A neutral N vacancy (V_N) in N6 Sc5 Y1 (C2/m) was studied in r²SCAN with the RPA's correction, where its energy of a vacancy of N with the RPA's correction equals 3.01 eV.
A neutral N vacancy (V_N) in ε-dititanium nitride (P42/mnm) was studied in r²SCAN with the RPA's correction, where its energy of a vacancy of N with the RPA's correction equals 4.15 eV.
Within r²SCAN with the RPA's correction, a neutral N vacancy (V_N) in N2 Y1 Zr1 (R-3m) is found to have an energy of a vacancy of N with the RPA's correction of 4.05 eV.
A neutral N vacancy (V_N) in Ga2 In1 N3 (Cmc21) was studied in r²SCAN with the RPA's correction, where its energy of a vacancy of N with the RPA's correction equals 2.43 eV.
A neutral N vacancy in Y3ZrN4 (Cmmm) was studied in r²SCAN with the RPA's correction, where its energy of a vacancy of N with the RPA's correction equals 4.07 eV.
Within r²SCAN with the RPA's correction, a neutral N vacancy in rock-salt HfN (Fm-3m) is found to have an energy of a vacancy of N with the RPA's correction of 3.34 eV.
Within r²SCAN with the RPA's correction, a neutral N vacancy (V_N) in Mg2 N3 Nb1 (C2/c) is found to have an energy of a vacancy of N with the RPA's correction of 3.39 eV.
A neutral N vacancy (V_N) in N5 Zr4 (I4/m) was studied in r²SCAN with the RPA's correction, where its energy of a vacancy of N with the RPA's correction equals 2.73 eV.
Within r²SCAN with the RPA's correction, a neutral N vacancy (V_N) in Hf1 Mo1 N1 (P4/nmm) is found to have an energy of a vacancy of N with the RPA's correction of 3.44 eV.
Within r²SCAN with the RPA's correction, a neutral N vacancy in ScTiN2 (R-3m) is found to have an energy of a vacancy of N with the RPA's correction of 3.74 eV.
Within r²SCAN with the RPA's correction, a neutral N vacancy in ScZr4N5 (I4/m) is found to have an energy of a vacancy of N with the RPA's correction of 3.58 eV.
Within r²SCAN with the RPA's correction, a neutral N vacancy in Ta4N5 (I4/m) is found to have an energy of a vacancy of N with the RPA's correction of 2.58 eV.